Calculated properties

| Crystal | Case | Functional | W-C distance at the transition state (a bond that the reaction breaks) [Å] | Lower bound on the transition state's imaginary frequency [cm-1] |
|---|---|---|---|---|
| unpassivated Al(111) surface | reaction W(CO)5* → W(CO)4* + CO* (further dissociation; following W(CO)6 → W(CO)5* + CO*; the grafted W is bonded to three Al of the surface), surface supercell of 1.10 nm² | r2SCAN+rVV10 | 2.80 | 100 |